With DFT (r2SCAN), we obtain for SrCu₂ (P6/mmm) (spin-orbit: if heavy) a minimum eigenvalue of the electron-phonon resistivity tensor ρe-ph at 300 K of 6.48 μΩ·cm, an electrical resistivity anisotropy ratio (max/min) of 1.92, a phonon contribution to the resistivity at 77 K from Ziman's formula with the r2SCAN functional and any spin-orbit coupling (SOC) correction of 1.45 μΩ·cm, a (1/ρ)(dρ/dT) of the phonon-limited resistivity at 300 K in r2SCAN with any SOC correction of 0.350 % per K, an electron transport relaxation time τtr at 300 K (Drude model, r2SCAN, incl. any SOC correction) of 23.0 fs and a plasma energy ħω_p calculated with r2SCAN, including any SOC shift of 5.25 eV.
Calculations on the (130) face of Zr₃SiC (Cmcm) with DFT (r2SCAN) yield a vacuum work function of 3.90 eV.
Calculations on Hf₃O (R3̄c) with the Boltzmann equation for a metal (r2SCAN, scaled by Ziman's formula, with PBEsol's spin-orbit correction) yield a phonon contribution to the resistivity at 77 K from Ziman's formula with the r2SCAN functional and any spin-orbit coupling (SOC) correction of 8.99 μΩ·cm.
With r2SCAN+rVV10, we obtain for AuInSe₂ (R3̄m) a density of 7.21 g/cm3, a decomposition energy (negative if stable) of 62 meV/atom and a cohesive energy of 3.32 eV/atom.
With DFT (r2SCAN), we obtain for Na₂CdTeS (P3m1) a shear modulus of 14 GPa and an E of 37 GPa.
Calculations on IrCu₃ (R3̄m) with DFT (r2SCAN) yield an atomic volume of 12.4 Å^3/atom.
With r2SCANh, we obtain for M'-LuTaO₄ (P2/c) (no spin) a calculated minimum direct band gap of 5.92 eV and a density of 9.81 g/cm3. Experiment gives LuTaO4 (phase not stated) a density of 9.75 g/cm³.
Calculations on YAlN₂ (Pna2₁) (wavelength: 589) with HSE06 with independent particles, at 589 nm yield a n at 589 nm (HSE06, for ħω < direct Eg) of 2.27 and a Δn at 589 nm (HSE06 bands, for hν < direct Eg) of 0.051.
With DFT (r2SCAN), we obtain for Ni₂O₃ (R3̄c) an atomic volume of 8.9 Å^3/atom.
Calculations on AsSe₂ (C2) with an optimally tuned hybrid (PBE-based, with a spin-orbit correction) yield a calculated direct–fundamental bandgap difference (optimally tuned hybrid functional) of 0.23 eV.
With r2SCAN+rVV10, we obtain for ZnInSbSe (R3m) a phonon mean free path at 50% cumulative lattice thermal conductivity at 300 K (BTE, r2SCAN) of 43.3 nm and a four-phonon scattering fraction for heat-carrying modes at 300 K from the Boltzmann transport equation with r2SCAN of 23.0 %.
Calculations on Sr₈Sc₄Ga₄O₁₉ (Cm) with DFT (r2SCAN) yield a shear modulus of 61.9 GPa and an E of 157 GPa.